Computed values

HISS run on MnMg4Se2Te3 (#44) (remark: not the ground state) finished: magnetic moment = 0.5 μB per atom
PET-OMat-S (machine-learned potential) run on RhPtNi2Ge2 (rhodium platinum nickel germanide) (#99) (remark: without LO-TO splitting) finished: highest Γ-point phonon frequency = 285 cm^-1